Calculated properties

compound & space group & case & method & density of states within about 0.2 eV of the Fermi energy [states/eV per atom] & avg. Fermi velocity vF [10⁵ m/s] & energy difference ΔE with respect to the unstrained lattice [meV atom⁻¹] & mean in-plane normal stress in the tension-positive convention [GPa] \\
\hline
PtAu & P4/mmm & (110) biaxial strain, ε = +1% & PBEsol & 0.805 & 4.976 & 1.249 & 1.147 \\